VWIr₂ intermetallic [P4/mmm], neutral vacancy on the W sublattice (v_W), 32-atom simulation cell | r²SCAN+D3(BJ)+SOC | density of states within about 0.4 eV of the Fermi level 0.838 states/eV per atom
chalcopyrite ZnSnN₂ | HSE12 | theoretical band gap 1.60 eV
YCo2BGe, (100) film, about 7 Å thick (on the ordered crystal's own axes), with Cu for the outermost Co | HSE12 | theoretical band gap 0.00 eV
YMn₃Ga₄O₁₂ (yttrium manganese gallium oxide) [Im3̄] | SevenNet-0 (machine-learned potential) (remark: not the ground state) | volume 10.4 Å³/atom
ScNi2AsO6 [R3], neutral Ni vacancy (site 1 of 2), 40-atom cell, from the pure elements | DFT-PBEsol | formation energy 1.49 eV
CoAu₈ intermetallic [I4/mmm], (100) slab, thickness t = 8.7 Å | DFT (r2SCAN) (remark: not the ground state; doubtful: the reference from which the result counts may be unsound) | surface energy 1.02 J/m2
Ta₄MnSi (tantalum manganese silicide) [P4/mcc], (101) slab, thickness t = 7.8 Å | TASK | density of states within about 0.2 eV of the Fermi level 0.697 states/eV per atom
PtCu₃ intermetallic [P6₃/mmc], (0001) slab, thickness t = 4.2 Å | DFT (LDA) | work function 5.43 eV
CeNi₂Al₃ intermetallic [P6/mmm], Ce-site K (K_Ce), 1 out of 6 | hybrid DFT (HSE06) (remark: doubtful: it includes the strain energy of another functional's geometry) | substitution energy 4.31 eV
V₅GaGe₂ (vanadium gallium germanide) [I4/mcm], (101) slab, thickness t = 10.6 Å | SOGGA | density of states within about 0.2 eV of the Fermi level 0.878 states/eV per atom
Pt₂CoPdNi₁₂ intermetallic [Fmm2] | EAM (force field) | volume 11.4 Å³/atom
MgO2 [Pa-3], Pt substituting for Mg, 12.5% Pt | DFT (r2SCAN) | lattice constant a 4.886 Å
Pd2CuSn4 [C2/m] | PET-OMAD-S (machine-learned potential) | volume 20.4 Å³/atom
Rb₂OsCl₄Br₂ [I4/mmm], (100) slab, thickness t = 10.7 Å | DFT (r2SCAN) | mean distance to the nearest neighbour 2.628 Å | distance between the film's outermost nuclei 10.49 Å | shortest distance between two atoms 2.322 Å
Ti₂GeN [R3̄m], (112̄0) slab, thickness t = 4.5 Å | DFT (LDA) (remark: doubtful: it includes the strain energy of another functional's geometry) | surface energy 2.20 J/m2
Fe₃Si₄ (iron silicide) [C2/m], (010) slab, thickness t = 3.6 Å | hybrid DFT (HSE06) | density of states within about 0.2 eV of the Fermi level 0.250 states/eV per atom | spin polarisation near the Fermi level 38.48 % | largest spin moment on one atom 2.940 μB
rock-salt ScN [Fm-3m], Cd substituting for Sc, 1 in 27 | r²SCAN+SOC | substitution energy 6.61 eV
CeOs2Si2 [I4/mmm] | BEEF-vdW | volume 17.3 Å³/atom
ordered Hf₀.₅Ti₀.₅S₀.₅Se₁.₅ [C2/m], sheet, 2-layer-thick film | HSE06+D3 | cleavage energy 0.28 J/m2
Ge₅Si₇ [Pm] | DFT (r2SCAN) | lattice constant a 5.523 Å | lattice constant b 3.915 Å | lattice constant c 11.75 Å
ScHfGe₄ (scandium hafnium germanide) [Amm2], (010) slab, thickness t = 5.7 Å | DFT (r2SCAN) (remark: doubtful: the cells may differ in a second way, such as a distortion that only some of them made, so their differences needn't come from the stated change) | surface energy 1.72 J/m2
Zr₃Ga₅ intermetallic [Cmcm], (110) slab, thickness t = 11.0 Å | hybrid DFT (HSE06) | density of states within about 0.2 eV of the Fermi level 0.467 states/eV per atom
NpTe (neptunium telluride) [Fm3̄m], (110) slab, thickness t = 12.9 Å | DFT-PBEsol | mean distance to the nearest neighbour 3.032 Å | distance between the film's outermost nuclei 11.28 Å | shortest distance between two atoms 2.975 Å
LaOs₂GaCuC [P4mm] | PET-MAD-S 1.6 (machine-learned potential) | volume 15.7 Å³/atom